Computed values

Calculations on migration of the H atom deeper into ScSi at its Sc-terminated (010) surface (axes c < a < b, the most weakly bound atom of an adsorbed layer of 10.3 H atoms/nm² (6 per cell), with the others left on the surface, from its most stable site up to 2.15 Å deep to that 2.15 to 4.3 Å deep) with RPBE on rescaled rev-vdW-DF2 geometries (remark: not checked against measurements; not the effective barrier, as the route passes a lower minimum that would trap the atom) yield a transition-state energy relative to the initial state, excluding zero-point energy of 0.15 eV.